First-principles data

Within r2SCAN+rVV10, C₂₀H₂₀Cl₂N₂O₄ in P1̄, No. 2 is found to have a m*_DOS (electrons) of 17 m_0, a CB effective density of states at 300 K of 1.8e+21 cm^-3, an energy distance from the lowest conduction band to the next of 0.53 eV, an effective hole mass of 6.0 m_0, a hole density-of-states effective mass of 7.5 m_0 and an effective density of states in the valence band at 300 K of 5.2e+20 cm^-3.